DFT results

| formula | symmetry | case | functional | remark | result |
|---|---|---|---|---|---|
| trigonal GePb₄Sn | P-3m1 | - | BLYP | doubtful: it includes the strain energy of another functional's geometry | E_f 0.14 eV per atom |
| monoclinic C₂N₃Ti₈ | C2/m | biaxially strained by +0.75% in the (001) plane | PET-OMat-S (machine-learned potential) | - | V/N 12.1 Å^3/atom |